According to HSE06, a film, in (001) orientation, of YbLiO2 (about 7 Å thick, with Y for the outermost Yb) has a density of states within about 0.2 eV of the Fermi level of 0.347 states/eV per atom.